First-principles data

Calculations on AgZn2AlSe4 (I-42m, no. 121) with r2SCAN yield a formation energy of -0.79 eV/atom. Calculations on Cd3InGaAs2Se2S (Cm, no. 8) with r2SCAN yield a formation energy of -0.61 eV/atom.